Calculated properties

| Formula | Space group | System | Theory | Remark | Result |
|---|---|---|---|---|---|
| Ti3AlC2 MAX phase | - | Pb_Ti defect (6-fold site), 1 in 24 | r2SCAN meta-GGA | - | density of states within about 0.4 eV of the Fermi energy 0.285 states/eV per atom |
| MnAl6 | Cmcm | Cd substituting for Mn, 1 in 6 | r2SCAN meta-GGA | - | density of states within about 0.4 eV of the Fermi energy 0.323 states/eV per atom |
| cubic Ta2WMo | F-43m, No. 216 | - | r2SCAN+SOC | - | density of states within about 0.4 eV of the Fermi energy 0.729 states/eV per atom |
| Ba4Fe3PbO12 | Im-3m | Ca substituting for Ba, 1 in 8 | DFT (PBEsol) | - | density of states within about 0.4 eV of the Fermi energy 0.264 states/eV per atom; net spin magnetisation per cell 23.03 μ_B; maximum spin magnetic moment on a single atom 2.907 μ_B |
| orthorhombic BaNb6ZnO9 | I212121, No. 24 | far pair | DFT (PBEsol) | - | density of states within about 0.4 eV of the Fermi energy 0.359 states/eV per atom |
| orthorhombic ScAl2 | Cmmm, No. 65 | - | DFT (PBEsol) | - | density of states within about 0.4 eV of the Fermi energy 0.398 states/eV per atom |
| monoclinic Mo3Al8 | C2/m, No. 12 | Ga_Al defect (site 4 of 4), 1 in 24 | HSE06 hybrid DFT | doubtful: the average over energy may be far from the value at the Fermi level itself, and can even change the other way | density of states within about 0.4 eV of the Fermi energy 0.075 states/eV per atom |
| Fe2CoNi5 | Pbam | - | r2SCAN meta-GGA | - | density of states within about 0.4 eV of the Fermi energy 0.536 states/eV per atom; spin polarization ratio near the Fermi energy -49.60 %; maximum spin magnetic moment on a single atom 3.133 μ_B |
| monoclinic Ta4Nb4HfTiC10 | P2/m, No. 10 | - | DFT (PBEsol) | - | density of states within about 0.4 eV of the Fermi energy 0.305 states/eV per atom; energy of mixing ΔE_mix (reference states: Ta2Nb2TiC5 and Ta2Nb2HfC5, both in space group R-3m) 4.002 meV per atom |
| monoclinic GeSiC | Cm, No. 8 | V_C^{0} defect (site 1 of 2), 36-atom cell | DFT (PBEsol) | - | density of states within about 0.4 eV of the Fermi energy 0.130 states/eV per atom |
| triclinic TiNb4TaC6 | P1, No. 1 | V_C^{0} defect (next to 5 Nb and 1 Ta), 36-atom cell | DFT (PBEsol) | - | density of states within about 0.4 eV of the Fermi energy 0.339 states/eV per atom |
| CaNi2O5 | Cmcm | Cu substituting for Ni, 25% Cu | DFT (PBEsol) | not the ground state | density of states within about 0.4 eV of the Fermi energy 0.516 states/eV per atom; spin polarization ratio near the Fermi energy -22.57 %; maximum spin magnetic moment on a single atom 0.844 μ_B |
| cubic La4Sn3 | I-43d, No. 220 | C_i^{0} defect, 28-atom cell | DFT-LDA | doubtful: the average over energy may be far from the value at the Fermi level itself, and can even change the other way | density of states within about 0.4 eV of the Fermi energy 0.632 states/eV per atom |
| rhombohedral Pt5Cu3 | R-3m, No. 166 | V_Pt^{0} defect (site 1 of 3), 32-atom cell | rMS-RPBEl | - | density of states within about 0.4 eV of the Fermi energy 0.812 states/eV per atom |
| trigonal Nb3V2C2N3 | P3m1, No. 156 | - | HISS | - | density of states within about 0.4 eV of the Fermi energy 0.383 states/eV per atom |
| NpAsSe | P4/nmm | neutral Np vacancy, 24-atom cell | SOGGA | - | density of states within about 0.4 eV of the Fermi energy 1.754 states/eV per atom; spin polarization ratio near the Fermi energy 85.23 %; net spin magnetisation per cell 22.61 μ_B; maximum spin magnetic moment on a single atom 3.375 μ_B |
| hexagonal Zr5Ga3 | P63/mcm, No. 193 | - | r2SCAN meta-GGA | - | density of states within about 0.4 eV of the Fermi energy 0.865 states/eV per atom |
| tetragonal Zr4CoPt | P4/mcc, No. 124 | - | HSE12+SOC | - | density of states within about 0.4 eV of the Fermi energy 0.735 states/eV per atom |
| La5InTe4 | I4/m | neutral In interstitial, 30-atom cell | HSE06 hybrid DFT | - | density of states within about 0.4 eV of the Fermi energy 0.412 states/eV per atom |
| IrCu3 | P63/mmc | - | HSE06 hybrid DFT | - | density of states within about 0.4 eV of the Fermi energy 0.546 states/eV per atom |
| monoclinic Hf2Zr2S5Te3 | Pm, No. 6 | - | rVV10 | - | density of states within about 0.4 eV of the Fermi energy 0.192 states/eV per atom |
| cubic Ru3Ge7 | Im-3m, No. 229 | V_Ge^{0} defect (4-fold site), 40-atom cell | HSE06 hybrid DFT | - | density of states within about 0.4 eV of the Fermi energy 0.355 states/eV per atom |
| hexagonal RhCo4 | P-6m2, No. 187 | Zn_Co defect (site 4 of 5), 12.5% Zn | WC | - | density of states within about 0.4 eV of the Fermi energy 1.046 states/eV per atom; spin polarization ratio near the Fermi energy -27.00 %; net spin magnetisation per cell 12.38 μ_B; maximum spin magnetic moment on a single atom 1.849 μ_B |
| tetragonal Ta2MoAlN2 | P4/nmm, No. 129 | - | HSE06 hybrid DFT | - | density of states within about 0.4 eV of the Fermi energy 0.235 states/eV per atom |
| orthorhombic Cu3SbTe4 | Fmm2, No. 42 | - | HSE06 hybrid DFT | - | density of states within about 0.4 eV of the Fermi energy 0.171 states/eV per atom |
| trigonal ZrTaC2 | P3m1, No. 156 | V_Zr^{0} defect (site 2 of 3), 36-atom cell | vdW-DF-cx | - | density of states within about 0.4 eV of the Fermi energy 0.286 states/eV per atom |
| Ca2TiIr3 | P63/mmc | neutral Ti vacancy, 36-atom cell | r2SCAN+SOC | - | density of states within about 0.4 eV of the Fermi energy 0.679 states/eV per atom |
| La2ScPt2 | P4/mbm | Zn substituting for Pt, 1 in 12 | MS0 | - | density of states within about 0.4 eV of the Fermi energy 0.995 states/eV per atom |
| tetragonal Au5SiSb | P4/mmm, No. 123 | Pt_Au defect (12-fold site), 1 in 20 | r2SCAN meta-GGA | - | density of states within about 0.4 eV of the Fermi energy 0.269 states/eV per atom |
| hexagonal Mg3Au | P63cm, No. 185 | - | DFT (PBEsol) | - | density of states within about 0.4 eV of the Fermi energy 0.314 states/eV per atom |
| PdAgO3 | Cmmm | neutral Pd-on-Ag antisite (8-fold site), 30-atom cell | HSEsol | - | density of states within about 0.4 eV of the Fermi energy 0.239 states/eV per atom |
| PtAl3 | Cmcm | neutral Pt vacancy, 32-atom cell | HSE12 | - | density of states within about 0.4 eV of the Fermi energy 0.221 states/eV per atom |